With r²SCAN, we obtain for an In atom (with a share of the trapped electrons; neighbours O at 2.06, 2.18 and 2.19 Å; nearest metal Zn at 2.63 Å; 1.86 Å from the defect) at an O vacancy (charge 0; the missing O was bonded to 1 In and 3 Zn; nearest metals Zn at 1.8 Å, In at 1.9 Å, Zn at 2.3 Å and Zn at 2.7 Å) in amorphous InGaZnO4 of low density (5.24 g/cm³) (remark: a learned potential made the glass) a s-electron gain inside the atomic sphere vs. the same atom with no defect of 0.15.